First-principles data

## RbLuGeSe₃ (P2₁/m, monoclinic)
r2SCAN+rVV10 results
hole mass along the b-axis: 0.44 m₀
m*h (∥ [101]): 1.0 m₀

## Tl₂MnCrBr₆ (I4/m, tetragonal)
r2SCAN+U+rVV10 results
minimum chromium–bromine bond distance d_min: 2.54 Å
minimum manganese–bromine bond distance d_min: 2.65 Å
minimum thallium–bromine bond distance d_min: 3.38 Å

## Ba₆PdCu (P-31c, trigonal)
DFT-r2SCAN results
E_f: -0.16 eV/atom

## ScSb (P63/mmc)
r2SCAN+rVV10 results
bulk modulus B0: 73 GPa
observed: ScSb (Fm-3m): bulk modulus = 58 GPa

## KAs4O6At (P6/mmm)
r2SCAN+rVV10 results
K-site Vzz: 1.56 ×10²¹ V/m²
quadrupole asymmetry parameter for potassium: 0.00
K NQCC (absolute value): 2.27 MHz
highest nuclear quadrupole resonance frequency of potassium: 1.14 MHz
As-site Vzz: -24.0 ×10²¹ V/m²
quadrupole asymmetry parameter for arsenic: 0.00

## Dy2Mn3Cu9P7 (P-6)
DFT-r2SCAN results
Re(ε) at 633 nm: 9.8
imaginary dielectric function ε2(633 nm): 23

## CrPt9In2 (P4/mmm)
DFT-r2SCAN results
density ρ: 17.9 g/cm^3

## Hf2MoRu (P4/mmm)
DFT-r2SCAN results
orbital-resolved DOS at EF for Hf 5d (eV⁻¹ per Hf atom): 0.54
orbital-resolved DOS at EF for Mo 4d (eV⁻¹ per Mo atom): 1.52
orbital-resolved DOS at EF for Ru 4d (eV⁻¹ per Ru atom): 0.52